Simulation summary

According to harmonic transition-state theory on r²SCAN+rVV10//rev-vdW-DF2, the reaction C2H2* → CHC* + H* on Mo(110) (remark: the same calculation in rev-vdW-DF2 missed its lab check on barriers) has a log10 k_f(200 °C) in s⁻¹ of 3.0, a log10 k_f(300 °C) in s⁻¹ of 4.8, a log10 k_f(400 °C) in s⁻¹ of 6.1, a log10 of the reverse rate constant in s⁻¹ at 300 °C, per site at unit coverages of 3.2 and a log10 γ at 300 °C, γ = reaction probability per gas-surface collision of 0.0.
According to harmonic transition-state theory on r²SCAN+rVV10//rev-vdW-DF2, the reaction Ru(C2H5)Cp(CO)2* + O* → Ru(C2H5)Cp(CO)* + CO2* on Ru(10-15) (remark: the same calculation in rev-vdW-DF2 missed its lab check on barriers; a lower path, on which other bonds change too, may exist; a much lower path may exist) has a log10 k_fwd (s⁻¹ per site, unit coverages) at 200 °C of -10.7, a log10 k_fwd (s⁻¹ per site, unit coverages) at 300 °C of -6.5, a log10 k_fwd (s⁻¹ per site, unit coverages) at 400 °C of -3.6 and a log10 of the reverse rate constant in s⁻¹ at 300 °C, per site at unit coverages of -15.1.
At the harmonic transition-state theory on optB88-vdW//rev-vdW-DF2 level, the surface reaction Rh(CH2CHCH2)3* + O* ⟶ Rh(CH2CHCH2)2* + CH2CHCH2O* on the Rh(111) slab (remark: the same calculation in rev-vdW-DF2 missed its lab check on barriers; a lower path, on which other bonds change too, may exist; only an estimate, as no saddle converged) shows a log10 k_fwd (s⁻¹ per site, unit coverages) at 200 °C of 10.5, a log10 k_fwd (s⁻¹ per site, unit coverages) at 300 °C of 10.9, a log10 k_fwd (s⁻¹ per site, unit coverages) at 400 °C of 11.1 and a log10 of the reverse rate constant in s⁻¹ at 300 °C, per site at unit coverages of -4.3.
According to harmonic transition-state theory on RPBE//rev-vdW-DF2, the reaction CH3NCH* → CH2NCH* + H* on Ir(111) has a log10 k_f(200 °C) in s⁻¹ of 2.7, a log10 k_f(300 °C) in s⁻¹ of 4.3, a log10 k_f(400 °C) in s⁻¹ of 5.5 and a log10 of the reverse rate constant in s⁻¹ at 300 °C, per site at unit coverages of 6.3.